| Formula | Symmetry | Case | Method | Density of states within about 0.4 eV of the Fermi level [states/eV per atom] | Spin polarisation near the Fermi level [%] | Largest spin moment on one atom [μB] | Energy relative to the unstrained cell [meV/atom] | Shear stress [GPa] |
|---|---|---|---|---|---|---|---|---|
| Ni10HgAu | C2/m | under +4.5% shear between [010] and [100] | DFT (PBEsol) | 1.509 | -55.19 | 0.563 | 7.788 | 4.920 |